Computed values

r²SCAN gives Ba2Pd4AuGe3 (#115) a V_zz(Au) of 11.6 ×10²¹ V/m² and an electric field gradient asymmetry η at the gold nucleus of 0.00.

HSE06 with spin–orbit coupling gives p-type transport in Ge(SeO3)2 (#14) (remark: The holes are so heavy that they may hop rather than move in bands, which the calculation assumes) a S at carrier concentration 1e+18 cm⁻³ and T = 600 K of 823 μV/K, a S at carrier concentration 1e+19 cm⁻³ and T = 600 K of 624 μV/K, a S at carrier concentration 1e+20 cm⁻³ and T = 600 K of 426 μV/K and a S at carrier concentration 1e+21 cm⁻³ and T = 600 K of 229 μV/K.

r²SCAN predicts that Ir-193 Moessbauer spectrometry of Ca2IrZn (#38) has a quadrupolar splitting for Ir of 1.29 mm/s, a V_zz(Ir) of 8.16 ×10²¹ V/m² and an electric field gradient asymmetry η at the iridium nucleus of 0.40.

r²SCAN with spin–orbit coupling predicts that holes in CaGe2 (P-3m1) (remark: The undoped crystal's own electrons and holes change the coefficient by 10 μV/K or more up to 10²⁰ per cm³ at 300 K, up to 10²⁰ at 600 K and up to 10²⁰ at 900 K, and the second set's often at heavier doping and lower temperature too. Those values, of which some even have their sign reversed, hang on the overlap, and on giving electrons and holes the same relaxation time. r2SCAN can close a real gap. HSE06 gives these bands no gap) has a peak relaxation-time-normalized power factor at 600 K of 2.4 ×10¹⁰ W/(m K² s) and a peak relaxation-time-normalized power factor at 900 K of 4.8 ×10¹⁰ W/(m K² s).